| Formula | System | Functional | Remark | Transition level above valence band of GaN (+1/0) [eV] |
|---|---|---|---|---|
| H_i near the SiO2/GaN(1-100) interface | 3.3 Å into the amorphous SiO2 from interface 1, bonded to 1 O at charge +1, bonded to 1 Si at charge -1 | TASK | one site in one model; one charge is only metastable; its depth differs with its charge; the same calculation in HSE06 missed its lab check | 4.18 |